Computed values

crystal & space group & case & method & remark & result \\
\hline
amorphous InGaZnO4 (cooled at 3 K/ps) & - & O atom (neighbours Zn at 1.90 Å (which has 5 O), Zn at 2.00 Å (4 O), In at 2.13 Å (5 O); 2.42 Å from the defect) at an O vacancy holding one H (charge -1; as H on metal; the missing O was bonded to 2 Ga and 1 Zn; nearest metals Zn at 1.4 Å, Ga at 1.4 Å, Ga at 2.0 Å, Zn at 3.4 Å and Zn at 3.7 Å) & r²SCAN ΔSCF & not checked against measurements; a learned potential made the glass; it may ionize in a larger cell; metals trap two of the electrons, and in HSE06 such forms are almost never as stable as charge +1; without the cell's charged background, about 0.2 eV higher per unit of positive charge & ΔE$_B$(O 1s) with respect to the pristine-film O average -1.16 eV \\
alpha-quartz SiO$_2$ & - & oxygen vacancy paired with zirconium replacing silicon, charge 0, atom: O with 1 Si at 1.61 Å and 1 Zr at 1.92 Å, 1.9 Å from the defect & HSE06 ΔSCF on r²SCAN geometries & such values missed their lab check & E$_B$(O 1s) − E$_B$(O 1s, perfect crystal) -0.87 eV \\
ZrSiO$_4$ & I4$_1$/amd & silicon vacancy, charge -4, atom: O with 2 Zr at 1.90 to 2.01 Å, 1.8 Å from the defect & r²SCAN ΔSCF & such values missed their lab check & E$_B$(O 1s) − E$_B$(O 1s, perfect crystal) -3.27 eV; initial-state contribution to the O 1s core-level shift relative to the perfect crystal -2.62 eV; final-state relaxation contribution to the O 1s BE shift from the perfect-lattice value -0.65 eV \\
amorphous SiO$_2$ with an orthorhombic Hf$_{0.5}$Zr$_{0.5}$O$_2$(100) overlayer & - & O atom (bonded to 2 Si at 1.65 Å with an angle of 113°; 1.6 Å into the amorphous SiO2 from the interface) in a stack & PBEsol ΔSCF on HSE06 geometries & atoms' shifts narrowly missed their lab check; one small model of the interface; the alloy is an ordered stand-in; includes this model's interface dipole & O 1s XPS chemical shift referenced to the mean line in the interior of the orthorhombic Hf$_{0.5}$Zr$_{0.5}$O$_2$ 1.48 eV; initial-state part of the O 1s shift (relative to the mean line inside the orthorhombic Hf0.5Zr0.5O2) 0.23 eV; final-state (screening) part of the O 1s shift (relative to the mean line inside the orthorhombic Hf0.5Zr0.5O2) 1.25 eV \\
bilayer of a-Al$_2$O$_3$ on top of a-InGaZn$_4$O$_7$ & - & O atom (bonded to 1 H at 0.97 Å, 1 Al at 1.80 Å and 1 Zn at 2.01 Å; bonded to the added H; 0.1 Å into the amorphous InGaZn4O7 from the interface) at C on O's site with added H (charge 0; spin moment 1 μB; 1.4 Å into the amorphous InGaZn4O7 from the interface) in a stack & HSE06 ΔSCF & atoms' shifts narrowly missed their lab check; one small model of the interface; the mean of any spin-split line; includes a wider rearrangement of the stack; a lower structure may be missing & O 1s binding energy shift with respect to the same atom without the defect 2.03 eV \\
bare monoclinic HfO2(-111) & - & O atom (bonded to Mo, and to Hf of the surface) of intact adsorbed MoO2Cl2, coverage 0.76 per nm² & r²SCAN ΔSCF on r²SCAN+rVV10 geometries & not checked against measurements & O 1s CLS vs. Mo-bonded O in gas-phase MoO$_2$Cl$_2$ -2.35 eV; initial-state component of the O 1s binding energy shift with respect to O bound to Mo in gaseous MoO$_2$Cl$_2$ -0.87 eV; final-state term of ΔBE(O 1s) vs. gas-phase MoO$_2$Cl$_2$ (reference O bonded to Mo) -1.48 eV \\
corundum (Al$_2$O$_3$) & - & magnesium replacing aluminum, charge -1, atom: O with 3 Al at 1.81 to 1.92 Å and 1 Mg at 1.95 Å, 1.9 Å from the defect & PBEsol ΔSCF on r²SCAN geometries & such values missed their lab check & E$_B$(O 1s) − E$_B$(O 1s, perfect crystal) -0.85 eV \\
amorphous In-Ga-Zn oxide (In:Ga:Zn = 4:1:1) & - & O atom (of a hydroxyl; neighbours In at 2.11 Å (which has 5 O), Zn at 2.12 Å (4 O), Zn at 2.42 Å (5 O); H at 0.985 Å; 0.99 Å from the defect) at interstitial H (charge -1; as a hydroxyl; nearest metals Zn at 2.3 Å, Ga at 2.5 Å, In at 2.5 Å, Zn at 2.7 Å and Ga at 2.8 Å) & HSE06 ΔSCF on r²SCAN geometries & a learned potential made the glass; it may ionize in a larger cell; metals trap two of the electrons, and in HSE06 such forms are almost never as stable as charge +1; without the cell's charged background, about 0.2 eV higher per unit of positive charge & ΔE$_B$(O 1s) with respect to the pristine-film O average 0.75 eV \\